Simulation summary

Q: What does ωB97X-D3(BJ) give for an intermediate of the gas-phase reaction Ru(C2H5)Cp(CO)2 + C6H5OH → Ru(OC6H5)Cp(CO)2 + C2H6 (singlet, in which the incoming O or N is bound to a CO's carbon; second reactant: a molecular model of a phenolic hydroxyl; surface modeled: an oxidised carbon mask, or a resist)?
A: The Ru-C distance (bond that the reaction breaks) is 2.60 Å, the Ru-C Mayer bond order (bond that the reaction breaks) is 0.23, the H-O distance (bond that the reaction breaks) is 2.36 Å, the H-O Mayer bond order (bond that the reaction breaks) is 0.00, the Ru-O distance (bond that the reaction forms) is 2.89 Å and the Ru-O Mayer bond order (bond that the reaction forms) is 0.00.

Q: What does rev-vdW-DF2//r²SCAN+rVV10 give for the reaction O(surface) + Cl2(g) → 2 Cl(surface) + 1/2 O2(g) on bare anatase TiO2(001) after chlorine-for-oxygen substitution (7.0 O nm⁻² replaced, Cl:O exchange ratio 2:1) (surface area of 1.28 nm² per cell) (remark: not checked against measurements; a rebuilt layer, which a real surface needn't reach; the starting surface has a lower form)?
A: The mean reaction energy (from zero up to this coverage) is -0.15 eV.

Q: What does r²SCAN on r²SCAN+rVV10 geometries give for a C atom (bonded to 2 H, N and C; one of 2 alike) of intact adsorbed HNEt2 on pristine rhodium (111) substrate (coverage = 1.01/nm2)?
A: The Bader charge of C (ground state) is 0.31 e, the Bader charge of C (with the core hole, counting its charge) is -0.78 e and the adsorbate's gain of Bader electrons with the core hole (which overstates the charge transfer) is 0.41.

Q: What does DD-r²SCAN give for N on O's site next to a vacancy of O in rhombohedral LaAlO3 (R-3c) (in its lowest form at each charge) (remark: rough, as the host's stress is far from linear; not checked against measurements)?
A: The lowest principal value of the elastic dipole (positive if it expands the crystal) (charge -1, Fermi level at the valence band top) is -3.5 eV, the middle principal value of the elastic dipole (positive if it expands the crystal) (charge -1, Fermi level at the valence band top) is 4.3 eV and the highest principal value of the elastic dipole (positive if it expands the crystal) (charge -1, Fermi level at the valence band top) is 5.5 eV.

Task: estimate the LAK with a full core hole on r²SCAN geometries result for the mean spectrum of 8 random O atoms in amorphous In-Ga oxide (In:Ga = 1:5) (defect-free, quenched sample 4, 1 eV broadening, energy scale calibrated to ZnO's measured peak) (remark: not checked against measurements; a learned potential made the glass).
Answer: peak cross-section of the O K-edge absorption (1st of 2 peaks) 1.11 Mb and peak cross-section of the O K-edge absorption (2nd of 2 peaks) 0.74 Mb

Q: What does LAK ΔSCF on r²SCAN geometries give for an O atom (bonded to 2 Ti at 2.22 to 2.26 Å, 2 Hf at 2.26 Å and 1 La at 2.44 Å; bonded to the added La; 1.6 Å into the orthorhombic Hf0.5Zr0.5O2 from the electrode's outer plane that the polarization points towards) at La on Ti's site (0.3 Å outside the electrode's outer plane that the polarization points towards) in a stack of TiN(111)/o-Hf0.5Zr0.5O2/TiN(111) heterostructure with extra O at an areal density of 5.6 nm⁻² (remark: atoms' shifts narrowly missed their lab check; one small model of the interface; the oxide has a head-to-head domain wall)?
A: The core-level O 1s binding-energy shift (relative to the same atom without the defect) is -0.58 eV.

Task: estimate the DFT (PBEsol) result for the Zn monomer on monolayer MoSe2 (before reaction with the surface) (remark: the same calculation in r2SCAN+rVV10 missed its lab check).
Answer: binding energy against the free atom (positive if bound) 0.17 eV

Task: estimate the r2SCAN meta-GGA result for chlorine trapped by the zirconium vacancy in orthorhombic zirconium disilicide (Cmcm) (Cl surrounded by 3 Zr and 7 Si, with matrix Si pushed off the regular sites).
Answer: Bader charge of Cl -0.74 e and Bader volume of Cl 18.8 Å³

Q: What does DD-r²SCAN give for the V(Ge)–V(Ge) pair in zinc-blende SiGe (ordered alloy, total magnetic moment 0 μB for q = 0 and 1 μB for q = -1) (remark: the same atoms are lower as another defect; the spin is unsure; may be a broken-symmetry spin state; other motions may carry the capture; such barriers missed their lab check, and real ones can be far lower)?
A: The Marcus capture barrier (electron capture at charge 0) is 0.36 eV.

Q: What does PBEsol on HSE06 geometries give for Ru(C) in cubic carbon (Fd-3m) (charge +1, spin 1/2, about D2d symmetry, nucleus: C with 3 C at 1.51 to 1.52 Å and 1 Ru at 1.82 Å, 1.82 Å from the atom with the most spin, mean of 4 alike) (remark: another electronic state than HSE06's; not a gapped ground state in this method)?
A: The isotropic ¹³C hyperfine coupling a is -4.21 MHz, the axial ¹³C hyperfine coupling b (A∥ = a + 2b) is 0.70 MHz and the net spin on the atom (in its Voronoi cell) is 0.007 electrons.

Task: estimate the r2SCAN meta-GGA result for a Ga atom (with a share of the trapped electrons; neighbours O at 1.86, 1.94 and 1.94 Å; nearest metal Ga at 2.54 Å; 4.01 Å from the defect) at interstitial H (charge -1; as a hydroxyl; nearest metals Ga at 2.3 Å, Ga at 2.3 Å, Zn at 3.0 Å, Ga at 3.0 Å and Ga at 3.1 Å) in amorphous GaZnO_x (Ga/Zn = 5/1) (remark: a learned potential made the glass; the structure isn't a minimum in HSE06; metals trap two of the electrons).
Answer: gain of s electrons in the atom's sphere (relative to the same atom without the defect) 0.09

Task: estimate the r²SCAN with semicore states result for an O atom (bonded to 2 Ga and 2 Zn at 1.83 to 2.14 Å) in amorphous Ga-Zn oxide (Ga:Zn = 1:2) (defect-free, quenched sample 5) (remark: such values missed their lab check; a learned potential made the glass; the sign means little, as η is near 1).
Answer: quadrupole coupling C_Q of ¹⁷O 1.80 MHz

Q: What does harmonic transition-state theory on RPBE//rev-vdW-DF2 give for chd* → cyclo[CH2CHCHCHCHCH]* + H* on Mo(110) with 2.7 CH2CHCH2 nm⁻² preadsorbed (1.12 nm² cell, chd: 1,3-cyclohexadiene) (remark: the layer rearranges into a higher form than its reference, and a lower one may exist; any barrier to entering the layer is left out; may be too fast, as any rise to the separated fragments isn't counted)?
A: The log10 of the reaction probability per collision from the gas (300 °C, if the layer doesn't block it) is -7.7.

Q: What does optB86b-vdW on r²SCAN geometries give for hafnium diffusion via vacancies in trigonal tungsten hemicarbide (P-31m) (on the W sublattice, in a pair with one W vacancy) (remark: the same calculation in r2SCAN missed its lab check)?
A: The activation energy of diffusion at a fixed vacancy concentration is 2.94 eV.

Q: What does HSE06 hybrid DFT give for Pt(Ga) in ZB gallium monoarsenide (charge -2, spin 1/2, about Cs symmetry, nucleus: Ga with 4 As at 2.42 to 2.47 Å, 3.89 Å from the atom with the most spin) (remark: the isotropic part lacks core polarization)?
A: The isotropic ⁶⁹Ga hyperfine coupling a is 114 MHz and the axial ⁶⁹Ga hyperfine coupling b (A∥ = a + 2b) is 4.29 MHz.

Q: What does PBEsol on HSE06 geometries give for Sr(Ga) in monoclinic gallia (charge +2, spin 3/2, on the Ga site with 6 O at a mean 2.00 Å, about Cs symmetry, nucleus: Sr with 7 O at 2.33 to 2.76 Å, part of the defect, 2.38 Å from the atom with the most spin) (remark: a lower, rearranged state exists; a state with opposed spins is lower; the ground state is unsure; the isotropic part lacks core polarization)?
A: The isotropic ⁸⁷Sr hyperfine coupling a is -1.01 MHz and the axial ⁸⁷Sr hyperfine coupling b (A∥ = a + 2b) is -1.57 MHz.

Task: estimate the G0W0@ωB97X-D3(BJ)//ωB97X-D3(BJ) result for gaseous SiH3(OPh) (name: (phenoxy)silane) (remark: not checked against measurements).
Answer: binding energy of occupied level 17 (counted from the highest, with levels of like energy grouped) 20.4 eV, binding energy of occupied level 18 (counted from the highest, with levels of like energy grouped) 23.6 eV, binding energy of occupied level 19 (counted from the highest, with levels of like energy grouped) 26.4 eV and binding energy of occupied level 20 (counted from the highest, with levels of like energy grouped) 31.9 eV

Q: What does r2SCAN meta-GGA give for interstitial In near the interface of amorphous Al2O3 on amorphous InGa3Zn2O8 (4.9 Å into the amorphous Al2O3 from interface 2, bonded to 5 O at charge +3, bonded to 2 O at charge +1, Fermi level at the VBM of amorphous InGa3Zn2O8, against tetragonal In) (remark: one site in one model; includes a wider rearrangement of the stack; the defect moves or rebonds away from this site; not checked against measurements)?
A: The formation energy (charge +3) is -4.86 eV, the formation energy (charge +2) is -2.58 eV and the formation energy (charge +1) is -0.49 eV.

Q: What does PBE0-D3(BJ) on r²SCAN+rVV10 geometries give for the reaction B-C + HBr → B-Br + H-C of one molecule with one B-C bond in SiBCN glass (H atomic fraction 8%, model stoichiometry Si28B24N54C8H10) (cleavage of one 1.63 Å bond selected for a low-lying TS, attacked B coordinated to 2 N and 1 C, departing C to 3 B and 1 Si at 99°, 117° and 120° relative to the cleaved bond) (remark: the glass is a bond-switching model; this glass's gap and easiest reactions may be those of defects)?
A: The computed gap of the cell at Γ (before the molecule comes) is 4.09 eV.

Task: estimate the r²SCAN ΔSCF on r²SCAN+rVV10 geometries result for an N atom (in C12H29N3Ta; bonded to 2 C and Ta) of the adsorbed product of the step O-H* + Ta(NtBu)(NEt2)3 → O-Ta(NtBu)(NEt2)2* + HNEt2 on (001)-oriented monoclinic HfO2 after surface hydroxylation (7.6 × 10¹⁴ OH/cm² in bridging sites) (coverage = 0.95/nm2) (remark: its lab check passed, but had no case like this; the product may have lower forms).
Answer: core-level N 1s binding energy (from the vacuum level of the adsorbate-free surface, calibrated to one measured line) 402.55 eV

Task: estimate the HSE06 hybrid DFT result for the Ga(Sn)–Al(Sn) pair in cassiterite (tin(IV) oxide) (charge -1, spin 1/2, about Cs symmetry, nucleus: Ga with 6 O at 1.95 to 2.23 Å, part of the defect, 2.23 Å from the atom with the most spin) (remark: the isotropic part lacks core polarization).
Answer: principal ⁶⁹Ga hyperfine value (smallest in size) -27.7 MHz, principal ⁶⁹Ga hyperfine value (middle in size) -28.4 MHz and principal ⁶⁹Ga hyperfine value (largest in size) -29.7 MHz

Task: estimate the ωB97M-V/SMD//B3LYP-D4 result for the aqueous cleavage of the Si-O bond of SiF3-OAs(OH)2 (a cluster model of arsenic-doped oxide) by water (helped by H3PO4) (3 further explicit waters, etchant at 1 mol/L, associative path) (remark: this method missed its lab check).
Answer: Gibbs energy of the reactant complex relative to the separated reactants (25 °C) 18.3 kJ/mol

Task: estimate the r²SCAN ΔSCF on r²SCAN+rVV10 geometries result for an N atom (bonded to 2 C and Hf; N-C 1.45 Å, N-Hf 2.04 Å) of intact adsorbed Hf(NEtMe)4 on bare Cu(111) (coverage 0.67 per nm²) (remark: its lab check passed, but had no case like this).
Answer: core-level N 1s binding energy (from the Fermi level, calibrated to one measured line) 397.85 eV

Q: What does transition-state theory with Eckart tunneling on PBE0-D3(BJ)//ωB97X-D3(BJ) (ωB97X-V for some structures) give for the gas-phase protolysis W(CH3O)Cl5 + CH3OH → W(CH3O)2Cl4 + HCl (remark: the same calculation in ωB97M-V missed its lab check on rates; part of the path wasn't followed, so the barrier may be higher)?
A: The log10 of the rate constant in cm³ molecule⁻¹ s⁻¹ (100 °C, high-pressure limit) is -24.3, the log10 of the rate constant in cm³ molecule⁻¹ s⁻¹ (200 °C, high-pressure limit) is -22.4, the log10 of the rate constant in cm³ molecule⁻¹ s⁻¹ (300 °C, high-pressure limit) is -21.1 and the log10 of the rate constant in cm³ molecule⁻¹ s⁻¹ (400 °C, high-pressure limit) is -20.2.